First-principles data

SrCdGeTe4, (100) slab, about 13 Å thick (on the ordered crystal's own axes) by r²SCAN -> E_vac − E_CBM 4.83 eV
Co2ICl3, 2D sheet by PET-OMat-S (machine-learned potential) -> ΔE_mix vs. isostructural 2D CoCl2 and 2D CoI2 21.86 meV atom⁻¹
rock-salt SnTe, (001) surface, 18.9 Å film by HSE03 (remark: doubtful: the step to a band edge, which was taken from another method's bands, may not hold here) -> E_vac − E_CBM 3.68 eV; vs lab value: SnTe (cubic, Fm-3m): electron affinity = 4.5 eV (298 K)
Lu2In3N5 [Immm], (010) surface, 9.5 Å film by PBE -> ionization energy 4.07 eV
In5AlN6 [P3m1], C substituting for N (site 1 of 6), 1 in 18 by r²SCAN -> substitution energy E_sub 3.16 eV
Ga6Se3TeS2, 2D sheet by MACE-MPA-0+D3(BJ) (machine-learned potential) -> ΔH_f -0.53 eV atom⁻¹
L12 YPt3 by PBEsol -> a 4.062 Å; vs lab value: a = 4.075 Å (ordered Cu3Au type)
InF3 [R-3c], (11-20) surface, 13.5 Å film by HSE06@PBE -> calculated E_gap 5.15 eV; vs lab value: bulk InF3 (R-3c): band gap = 8.2 eV
CuPt3Al12 [Im-3m] by PBE -> calculated density 6.649 g/cc, average nearest-neighbour interatomic distance 2.757 Å, a 7.861 Å, mean interatomic distance between copper and its 12 nearest neighbouring atoms 2.751 Å, mean interatomic distance between platinum and its 12 nearest neighbouring atoms 2.789 Å
Co3Cu3Al2 [R-3m], (10-10) surface, 5.8 Å film by PBE -> magnetic moment per atom 0.43 Bohr magnetons per atom
In2SeS [R3m], 2D sheet, 3 layers by PET-MAD-S 1.6+D3(BJ) (machine-learned potential) -> cleavage energy 0.31 J/m²
3C-AlN, (110) surface, 6.2 Å film by MEAM (force field) -> specific surface energy 1.80 J/m²
MnP-type CrP [Pnma], (001) surface, 11.8 Å film by PBEsol (remark: doubtful) -> specific surface energy 2.65 J/m²
TlIn3SbBi3 [Amm2], Zn substituting for In (4-fold site), 16.7% Zn by PBEsol -> DOS within ~0.4 eV of E_F 0.438 states/eV per atom
Na2MgSiO4 [Pc], neutral vacancy on the oxygen sublattice (V_O) (site 2 of 4), 32-atom cell, from the pure elements by PBE -> ΔE_f 5.91 eV
Sn2PbCdSeTe3 [Pmmm] by PW91 -> DOS within ~0.4 eV of E_F 0.137 states/eV per atom
Ta2O5 [Pmmn], (010) surface, 6.6 Å film by r²SCAN -> calculated E_gap 2.32 eV; vs lab value: bulk Ta2O5 (phase not stated): band gap = 4.0 eV
LaSi2TaO8 [I-4m2] by PBE (remark: doubtful: it includes the strain energy of another functional's geometry) -> ΔH_f -2.84 eV atom⁻¹
TiNbSi2 [Immm], (010) surface, 6.7 Å film by vdW-DF2 (remark: doubtful: it includes the strain energy of another functional's geometry) -> specific surface energy 1.08 J/m²
CdZn5Se3Te3 [P3m1], chlorine substitutional on selenium (Cl_Se) (site 1 of 3), 1 in 9 by PBEsol -> a 4.209 Å, c 20.65 Å, average distance from the dopant site to its 4 nearest neighbors 2.642 Å, relative variation of the volume per atom 1.476 %
Mg2Zn [P-62m], (10-10) surface, 13.9 Å film by WC -> work function 3.00 eV
rock-salt PbTe, (110) surface, 13.6 Å film by PBEsol -> calculated E_gap 0.70 eV; vs lab value: bulk PbTe (Fm-3m): band gap = 0.32 eV (direct)
MgZnSiGeO6 [R3], cadmium substitutional on magnesium (Cd_Mg), 1 in 4 by PBE -> a 4.938 Å, c 14.10 Å, average distance from the dopant site to its 6 nearest neighbors 2.265 Å, relative variation of the volume per atom 2.585 %
trigonal Te [P3121], (10-11) surface, 18.9 Å film by HSE03 -> calculated E_gap 0.00 eV; vs lab value: bulk Te (P3121): band gap = 0.33 eV (0 K)